Simulation summary

DFT-PBEsol gives MgTi2C (P6_3/mmc) a wavenumber of the lowest-lying optical phonon at the Brillouin zone centre (negative if imaginary) of 29.17 cm⁻¹.
DFT-r2SCAN gives the point defect Zn_Ga (site 1 of 2) in ScGa3Al2N6 (P-4m2) (substitution level 1/12) (remark: doubtful) a total spin moment m_s of the cell of 0.333 Bohr magnetons and a maximum local spin moment of 0.103 Bohr magnetons.
DFT-PBEsol predicts that the neutral point defect V_Si in BaAu3Si (R3) (supercell size: 35 atoms) has a mean outward displacement of first-shell atoms from the defect site of -0.267 Å and a largest host-atom relaxation distance of 0.381 Å.
DFT (LDA) predicts that a (11-20)-oriented surface of potassium hexafluoroiridate(V) (KIrF6) (R-3m) (film thickness 7.6 Å) has a total magnetic moment per atom of 0.25 μB/atom.